Computed values

With HSE06@PBE, we obtain for AlBN$_{2}$ (11$\bar{2}$0) [R3m] (film thickness 4.3 Å) a CBM depth below vacuum of 3.3 eV.

Calculations on ZnO (10$\bar{1}$0) (film thickness 11.2 Å) with LDA yield a CBM depth below vacuum of 5.3 eV. In the lab, the (10-10) surface of ZnO (P63mc) shows an electron affinity of 4.6 eV (single crystal, (10-10) face, sputtered and annealed, extrapolated to time zero after annealing, ARUPS).